Simulation summary

Crystal	Space group	Functional	Computed minimum direct band gap [eV]	Density ρ [g/cm3]	Energy above the lowest-energy combination of other phases [meV per atom]
MgMoN2	P63/mmc	HSEsol	2.45	6.58	-275